DFT results

* α-cristobalite SiO₂(101) surface with 4.9 single silanol groups/nm², reaction Ge-O-H* + GaMe3 → Ge-O-GaMe2* + CH4 (next cycle's ligand exchange; following O-H* + GeCl4 → O-GeCl3* + HCl and then O-GeCl3* + H2O → O-GeCl2(OH)* + HCl and then O-GeCl2(OH)* + H2O → O-GeCl(OH)2* + HCl and then O-GeCl(OH)2* + H2O → O-Ge(OH)3* + HCl; the grafted Ge is bonded to one O of the surface), cell area 1.63 nm²: transition-state theory on r²SCAN+rVV10 (remark: this method missed its lab check on barriers) log10 of the number of barrier crossings per second per free site from the gas at 1 Torr and 100 °C 2.0, log10 of the number of barrier crossings per second per free site from the gas at 1 Torr and 200 °C 1.5, log10 of the number of barrier crossings per second per free site from the gas at 1 Torr and 300 °C 1.3, log10 of the number of barrier crossings per second per free site from the gas at 1 Torr and 400 °C 1.1, lg(k/s⁻¹) for passage over the barrier from the adsorbed state at 100 °C 4.0, lg(k/s⁻¹) for passage over the barrier from the adsorbed state at 200 °C 5.8
* otherwise H-terminated Si(001)-(2×1), reaction Si2Cl6(g) → Si2Cl5* + Cl* (dissociative adsorption) at neighbouring atoms of two dimers in one row (bare Si and bare Si), 2.36 nm² supercell: transition-state theory on HSE06-D3(BJ)//r²SCAN+rVV10 (remark: r2SCAN+rVV10 missed its lab check on barriers) log10 of the number of barrier crossings per second per free site from the gas at 1 Torr, 400 °C 3.8, log10 of the number of barrier crossings per second per free site from the gas at 1 Torr, 600 °C 3.0, log10 of the number of barrier crossings per second per free site from the gas at 1 Torr, 800 °C 2.5, log10 of the number of barrier crossings per second per free site from the gas at 1 Torr, 1000 °C 2.3, common logarithm of the rate constant in s⁻¹ for the adsorbed reactant to cross the barrier at 400 °C 10.6, common logarithm of the rate constant in s⁻¹ for the adsorbed reactant to cross the barrier at 600 °C 10.9
* (100) germanium with a 2×1 dimer reconstruction and every dimer atom singly H-terminated, etch step (*Ge)2(*GeH)Ge(OH) + H2O(g) → (*Ge)(*GeH)Ge(OH)2 + *GeH (H2O breaking the Ge-Ge back bond), cell area 1.28 nm²: transition-state theory on HSE06-D3(BJ)//r²SCAN+rVV10 (remark: r2SCAN+rVV10 missed its lab check on barriers) decadic logarithm of the barrier-crossing frequency per vacant site in s⁻¹ from the gas at 1 Torr and 25 °C -20.0, decadic logarithm of the barrier-crossing frequency per vacant site in s⁻¹ from the gas at 1 Torr and 250 °C -10.8, decadic logarithm of the barrier-crossing frequency per vacant site in s⁻¹ from the gas at 1 Torr and 600 °C -5.7, log10 of the rate constant in s⁻¹ for passage from the adsorbed state through the TS at 25 °C -17.1, log10 of the rate constant in s⁻¹ for passage from the adsorbed state through the TS at 250 °C -5.1, log10 of the rate constant in s⁻¹ for passage from the adsorbed state through the TS at 600 °C 1.3